Task: estimate the r2SCAN ΔSCF result for the Nb-F pair (Nb_Hf–Fᵢ) in monoclinic HfO₂ (charge 0, atom: F with 3 Hf at 2.14 to 2.46 Å and 6 O at 2.26 to 2.57 Å, part of the defect) (remark: such values missed their lab check, which had only other elements).
Answer: F 1s binding energy minus that of fluorine substituting for oxygen in charge state +1 -2.01 eV, F 1s initial-state CLS vs. F_O (q = +1) -1.81 eV and final-state component of the F 1s CLS (vs. F_O with q = +1) -0.20 eV